compound & system & method & remark & ⁶⁷Zn quadrupole coupling C_Q (eQV_zz/h) [MHz] \\
\hline
amorphous InGaZnO4 (cooled at 270 K/ps) & Zn atom (bonded to 5 O at 1.93 to 2.50 Å), defect-free, quenched sample 2 & HSE06 on r2SCAN geometries & such values missed their lab check; a learned potential made the glass & 25.5 \\